DFT results

ZrMoAl intermetallic in Amm2 by r2SCAN meta-GGA -> G-modulus 66 GPa, E 172 GPa
SnH₃CPO₃ in P2₁/c by r2SCAN+rVV10 -> G-modulus 12 GPa, E 29 GPa